Computed values

Tl2TeBr6 (space group P4/mnc) | r2SCAN+rVV10 shifted to the HSE06 gap | direct absorption onset at α = 1 μm⁻¹: 2.84 eV | calculated absorption threshold measured from the band-gap energy: 0.21 eV | direct absorption onset at α = 10 μm⁻¹: 2.94 eV | direct optical absorption coefficient α at λ = 589 nm: 0.00 per μm | η_max of an ideal 0.5 μm thick solar cell (direct transitions only): 6.0 %
TiVMoIr intermetallic (space group F-43m) | r²SCAN | 5d orbital population per Ir atom (occupied states): 7.8 | centroid of the occupied Ir 5d PDOS (E_F = 0): -4.03 eV
Ir2Pt intermetallic (space group Immm) | r²SCAN | resistivity–mean free path product along the worst axis: 5.13 ×10⁻¹⁶ Ω m²
Ca5RhAg4 (space group P4/mmm) | r²SCAN | ⟨V_Bader⟩(Ca): 14.6 Å3 | ⟨V_Bader⟩(Rh): 31.1 Å3 | ⟨V_Bader⟩(Ag): 33.5 Å3
EuVO4 (europium vanadium oxide) (space group I4_1/amd) | r²SCAN | opposite-spin valence band edge below the VBM: 0.35 eV | energy separation between the spin-up and spin-down conduction band minima: 2.66 eV
ZnSnO2 (space group C2/m) | r2SCAN + SOC | bandgap (r2SCAN, SOC included): 1.92 eV
β-Sr2SiO4 (space group P2_1/c) | r2SCAN + SOC | valence-band spin splitting: 0.00 meV | spin-splitting parameter α of the valence band: 0.00 eV Å | energy separation of the spin-split conduction bands: 0.00 meV | spin-splitting coefficient α for conduction electrons: 0.00 eV Å
CaYCuTe2Se (space group Cmcm) | r2SCAN+rVV10 | energy separation between the two highest valence bands: 0.04 eV
NaBi2MnO6 (space group R3) | r2SCAN+U | effective density of states in the valence band at 300 K: 5.4e+20 cm⁻³ | energy offset ΔE to the next same-spin valence band: 0.32 eV | absolute VBM↑–VBM↓ separation: 0.10 eV
ErPdPb (space group P-62m) | r²SCAN | 5d orbital population per Er atom (occupied states): 2.0 | centroid of the occupied Er 5d PDOS (E_F = 0): -2.53 eV | 4d orbital population per Pd atom (occupied states): 9.3 | centroid of the occupied Pd 4d PDOS (E_F = 0): -3.52 eV | 6s orbital population per Pb atom (occupied states): 1.5 | centroid of the occupied Pb 6s PDOS (E_F = 0): -9.27 eV
MgPd2Ag intermetallic (space group P4/mmm) | r²SCAN | bulk modulus B: 125 GPa
Cs2SrP2O6 (space group R-3m) | r²SCAN | nearest-neighbour P–O distance: 1.54 Å | nearest-neighbour Sr–O distance: 2.52 Å | nearest-neighbour Cs–O distance: 3.14 Å
WCr2Al (space group Fm-3m) | r²SCAN | nearest-neighbour Cr–Al distance: 2.61 Å | nearest-neighbour W–Cr distance: 2.61 Å
Ag3PtCl2F6 (space group C2/m) | r²SCAN | V_zz(Cl): 12.7 ×10²¹ V/m² | (V_xx − V_yy)/V_zz at the Cl site: 0.73 | Cl quadrupolar coupling constant C_Q (absolute value): 25.2 MHz | highest-frequency Cl NQR line: 13.7 MHz
Eu4N2HBr (space group R-3m) | r²SCAN | calculated bandgap energy: 0.00 eV
CuCoS2 (space group P21/m) | r²SCAN | r2SCAN band gap before spin-orbit correction: 0.54 eV